gas-phase reaction Pt(CO)3(PH3) → Pt(CO)2(PH3) + CO by r2SCAN-D4//PBE0-D3(BJ) (remark: not checked against measurements) -> bond-breaking enthalpy at 298 K 83.4 kJ/mol
gas-phase reaction PtBr2 → PtBr + Br by ωB97M(2)//PBE0-D3(BJ) (remark: not checked against measurements; spin-orbit coupling is treated only roughly; the program warned about an electronic state) -> bond-breaking enthalpy at 298 K 289.4 kJ/mol
gas-phase reaction Cu(acnac) → Cu + acnac, acnac: 4-methylamino-3-penten-2-onato by r2SCAN-D4//PBE0-D3(BJ) (remark: not checked against measurements) -> bond-breaking enthalpy at 298 K 348.3 kJ/mol
gas-phase reaction V(NtBu)(NH2)3 → V(NtBu)(NH2)2 + NH2 by ωB97M-V//PBE0-D3(BJ) (remark: not checked against measurements; unsure, as CCSD(T) disagrees) -> bond-breaking enthalpy at 298 K 294.8 kJ/mol, Gibbs free energy of reaction at 298 K and 1 bar 242 kJ/mol, Gibbs free energy of reaction at 500 K and 1 bar 206 kJ/mol, Gibbs free energy of reaction at 700 K and 1 bar 171 kJ/mol
gas-phase reaction Al(OEt)3 → Al(OEt)2 + OEt by ωB97M-V//PBE0-D3(BJ) (remark: not checked against measurements) -> bond-breaking enthalpy at 298 K 481.3 kJ/mol, Gibbs free energy of reaction at 298 K and 1 bar 420 kJ/mol, Gibbs free energy of reaction at 500 K and 1 bar 376 kJ/mol, Gibbs free energy of reaction at 700 K and 1 bar 331 kJ/mol
gas-phase reaction Zr(NMe2)2(OiPr)2 → Zr(NMe2)2(OiPr) + OiPr by ωB97M-V//PBE0-D3(BJ) (remark: not checked against measurements) -> bond-breaking enthalpy at 298 K 487.1 kJ/mol, Gibbs free energy of reaction at 298 K and 1 bar 432 kJ/mol, Gibbs free energy of reaction at 500 K and 1 bar 391 kJ/mol, Gibbs free energy of reaction at 700 K and 1 bar 351 kJ/mol
gas-phase reaction Si2H6 → SiH3 + SiH3 by PBE0-D3(BJ) -> bond-breaking enthalpy at 298 K 311.1 kJ/mol, reaction entropy ΔSr (298 K, 1 bar) 160 J/(mol K)
gas-phase reaction Ga(SiCl3)Cl2 → GaCl2 + SiCl3 by ωB97M-V//PBE0-D3(BJ) (remark: not checked against measurements) -> bond-breaking enthalpy at 298 K 276.9 kJ/mol, Gibbs free energy of reaction at 298 K and 1 bar 227 kJ/mol, Gibbs free energy of reaction at 500 K and 1 bar 190 kJ/mol, Gibbs free energy of reaction at 700 K and 1 bar 153 kJ/mol
gas-phase reaction AgCl(C2H4) → AgCl + C2H4 by ωB97M(2)//PBE0-D3(BJ) (remark: not checked against measurements) -> bond-breaking enthalpy at 298 K 116.5 kJ/mol
gas-phase reaction GaH2(OSiMe3) → GaH2 + OSiMe3 by ωB97M-V//PBE0-D3(BJ) (remark: not checked against measurements) -> bond-breaking enthalpy at 298 K 459.5 kJ/mol, Gibbs free energy of reaction at 298 K and 1 bar 411 kJ/mol, Gibbs free energy of reaction at 500 K and 1 bar 377 kJ/mol, Gibbs free energy of reaction at 700 K and 1 bar 343 kJ/mol
gas-phase reaction BiMe2(OMe) → BiMe2 + OMe by CCSD(T)//PBE0-D3(BJ) (remark: not checked against measurements) -> bond-breaking enthalpy at 298 K 254.6 kJ/mol
the gas-phase reaction Al(tfac)3 → Al(tfac)2 + tfac, tfac: trifluoroacetylacetonato by r2SCAN-D4//PBE0-D3(BJ) (remark: not checked against measurements; the program warned about an electronic state) -> bond-breaking enthalpy at 298 K 394.3 kJ/mol